Task: estimate the r²SCAN+rVV10 result for a free-standing (111) film of 5 cation layers cut from rhombohedral (R3) HfO2 (indexed on a 5.1 × 5.1 × 5.1 Å cell, at +1.5% biaxial strain, bare, faces named by its polarization as cut) (remark: not checked against measurements; the film left that phase as it relaxed, and what it became depends on the search).
Answer: cation layer 1–2 spacing (numbering from the +P face) 2.925 Å, cation layer 2–3 spacing (numbering from the +P face) 2.939 Å, cation layer 3–4 spacing (numbering from the +P face) 2.937 Å and cation layer 4–5 spacing (numbering from the +P face) 2.924 Å

Q: What does r²SCAN+rVV10 give for a free-standing (112) film of 8 cation layers cut from tetragonal (P42/nmc) ZrO2 (indexed on a 3.6 × 3.6 × 5.2 Å cell, with 5 H2O taken up on each face per 37 Å² cell) (remark: not checked against measurements; it may have no barrier to the lower form; only metastable)?
A: The cation interlayer distance d_1,2, counted from the surface and averaged over the two sides of the slab is 1.801 Å, the cation interlayer distance d_2,3, counted from the surface and averaged over the two sides of the slab is 1.867 Å, the cation interlayer distance d_3,4, counted from the surface and averaged over the two sides of the slab is 1.806 Å and the cation interlayer distance d_4,5, counted from the surface and averaged over the two sides of the slab is 1.843 Å.